gaseous CHCl2I, name: dichloroiodomethane
functional: ωB97X-D3(BJ)
hydrogen–carbon–iodine angle: 107 deg